Simulation summary

r2SCAN+SOC predicts that Y6Hg2AlIn3 (I4mm) has a density of states within about 0.4 eV of the Fermi level of 0.598 states/eV per atom. optB86b-vdW predicts that FePd2Pt (Fmmm) has a density of states within about 0.4 eV of the Fermi level of 1.072 states/eV per atom, a spin polarisation near the Fermi level of -30.10 % and a largest spin moment on one atom of 3.177 μB.